According to optB88-vdW//rev-vdW-DF2, O/NiAl(100) adlayer system with atomic O on the Al termination (supercell area of 1.0 nm²) (remark: not checked against measurements; the surface itself rearranges) has an average formation energy per adsorbate at a coverage of 12.1 nm⁻², relative to gas-phase O₂ of -4.67 eV.